crystal  functional  remark  standard deviation across samples of the thermodynamic (+1/-1) transition level, each charge state at its most stable site [eV]
H_i in low-density a-InGaZnO4 (ρ = 5.53 g/cm³)  HSE06 hybrid DFT  a learned potential made the glass; not checked against measurements; the RPA puts such levels lower in energy; some of its traps are shallow in r2SCAN, and may ionise in a larger cell  0.13